Ge(110), with one H on each top Ge atom, etch step (*Ge)(*GeH)2GeH + H2O(g) + H2O(g) → (*Ge)(*GeH)GeH(OH) + *GeH2 + H2O(g) (H2O breaking the Ge-Ge chain bond, with a second H2O as the proton's relay), 1.36 nm² cell | r2SCAN+rVV10 (remark: not checked against measurements) | energy change on co-adsorbing the two unreacted molecules (negative means bound): -0.54 eV | E_rxn (non-interacting products minus non-interacting reactants): 0.95 eV | E(adsorbed products) − E(separated reactants): 0.60 eV | desorption energy E_des of the volatile product: 0.35 eV
oxygen vacancy point defect in non-crystalline InGaZnO4, 168-atom sample no. 8 | HISS + transition-state theory with r2SCAN prefactors (remark: a learned potential made the glass; not checked against measurements; corrected for the glass's own relaxation; a lower path may be missing) | log₁₀(D / cm² s⁻¹) in charge state +2 at 100 °C: -24.6 | log₁₀(D / cm² s⁻¹) in charge state +2 at 200 °C: -19.5 | log₁₀(D / cm² s⁻¹) in charge state +2 at 300 °C: -16.3 | log₁₀(D / cm² s⁻¹) in charge state +2 at 400 °C: -14.0
amorphous Al2O3 with 7.2 OH per nm², surface O atom (bonded to H and 2 Al; donating an H bond to O; 2.6 Å below the adsorbate-free surface's top heavy atom) beside intact adsorbed HfBr4, coverage 0.90 per nm² | HSE06 ΔSCF on r2SCAN+rVV10 geometries (remark: its lab check passed, but had no case like this; one small patch, and a learned potential made the glass; the surface is metastable, as it has a lower form; a bond of the surface opens) | E_B(O 1s) (adsorbate-free surface E_vac = 0, calibrated to one experimental line): 537.80 eV | O 1s relative binding energy (substrate line set to zero): 1.80 eV
zinc blende InP (space group F-43m, #216), ruthenium substituting for indium, charge +1, no free-carrier scattering, 1e20 defects/cm³ | r2SCAN + T-matrix and Boltzmann transport (remark: this method missed its lab check on dopants that give free carriers; the defect's scattering is probably a little low) | phonon thermal conductivity at 200 K: 49.3 W/(m·K) | phonon thermal conductivity at 400 K: 26.2 W/(m·K) | phonon thermal conductivity at 600 K: 17.2 W/(m·K)
Li2PdH2 (space group I4/mmm), r2SCAN structure | HSE06 + Boltzmann transport with a constant mean free path (remark: the same calculation in r2SCAN missed its lab check; so anisotropic that a polycrystal's value can lie far from the mean) | ordinary Hall effect (OHE) coefficient in a weak a-axis magnetic field at 295 K (negative for electrons): -5.95 ×10⁻¹⁰ m³/C | initial slope dρ_H/dB of the ordinary Hall resistivity at 295 K for B ∥ c (negative if electron-like): -7.87 ×10⁻¹⁰ m³/C | low-field ordinary Hall constant at 295 K, averaged over field directions (positive if hole-like): -6.59 ×10⁻¹⁰ m³/C
reaction Ni(iPr-dad)* → Ni* + iPr-dad* on Ni(111), iPr-dad: 1,4-diisopropyl-1,4-diazabutadiene | optB88-vdW//rev-vdW-DF2 (remark: this method puts whole depositions too far uphill) | reaction energy with each species adsorbed separately: 0.46 eV
(100) surface of anatase (I41/amd) TiO2, with water at a chemical potential of -1.0 eV from a free molecule's energy at 0 K, lowest termination found | r2SCAN+rVV10 (remark: not checked against measurements) | water coverage: 5.6 H2O per nm²
gaseous Mo(OH)3⁻, triplet, anion of: trihydroxomolybdenum | B2GP-PLYP-D3(BJ)//ωB97X-D3(BJ) (remark: the singlet is spin-contaminated, so the true gap is probably about twice this; spin-contaminated) | E(singlet) − E(triplet): 0.36 eV
CeF(OH)(H2O)6²⁺ (aq), square antiprismatic, singlet | ωB97M-V/SMD//B3LYP-D4 with no outer waters | Ce-F bond order (Wiberg): 0.97 | Wiberg bond index (WBI) between Ce and the hydroxo ligand: 1.28 | smallest Ce–O(water) Wiberg bond index (WBI): 0.31 | max Wiberg BO for Ce–aqua bonds: 0.37
amorphous 3:1:1 indium-gallium-zinc oxide, O atom (bonded to 2 In and 1 Ga; 3.40 Å from the defect) at an O vacancy holding one H (charge +1; as H on metal; the missing O was bonded to 2 In and 1 Zn; nearest metals In at 1.9 Å, In at 2.2 Å, Zn at 3.0 Å, Ga at 3.2 Å and In at 3.7 Å) | DFT-r2SCAN (remark: not checked against measurements; a learned potential made the glass; includes a lasting rearrangement of the glass; without the cell's charged background, about 0.2 eV higher per unit of positive charge; with the core hole its sign may differ) | initial-state oxygen 1s core-electron binding energy minus its mean value in the film without defects: -0.05 eV | initial-state ΔBE(O 1s) vs. the same atom without the defect: -0.02 eV
wurtzite AlN (space group P63mc), Be on Al's site, charge -1, no free-carrier scattering, 1e20 defects/cm³, averaged over directions | HSE06 (partly with r2SCAN force constants) + T-matrix and Boltzmann transport (remark: the same calculation in r2SCAN missed its lab check on dopants that give free carriers; the defect's scattering is probably a little low) | lattice thermal conductivity at 300 K with a boundary scattering length of 20 nm: 31.8 W/(m·K) | lattice thermal conductivity at 300 K with a boundary scattering length of 100 nm: 78.1 W/(m·K) | lattice thermal conductivity at 300 K with a boundary scattering length of 1000 nm: 162 W/(m·K)
Rh1 Si1 (space group P213, #198), random vacancies on the Si sublattice, 6.2 per 100 lattice sites, or 12% of the Si sites, atoms at rest, averaged over directions | r2SCAN + Kubo-Greenwood on PBEsol geometries (remark: not checked against measurements; unreliable and perhaps mostly an artifact, as the method gives even the perfect crystal a sizable resistivity; the host has few or slow carriers, so it may be off severalfold) | ρ_res: 149 micro-ohm cm | residual electrical resistivity normalized by defect concentration: 24 μΩ cm per % of sites